Computed values

Q: What does DFT (r2SCAN) give for Sr<sub>8</sub>Mn<sub>2</sub>FeN<sub>8</sub> [C2/m]?
A: The mass density is 4.52 g/cm3, the decomposition energy ΔE<sub>d</sub> (compound minus competing phases) is -1 meV/atom, the cohesion energy is 4.20 eV/atom and the density of states at the Fermi level is 0.21 per eV per atom.

Task: estimate the r2SCAN+U result for CuFe<sub>2</sub>V<sub>3</sub>O<sub>12</sub> [P-1].
Answer: mass density 3.73 g/cm3 and decomposition energy ΔE<sub>d</sub> (compound minus competing phases) 31 meV/atom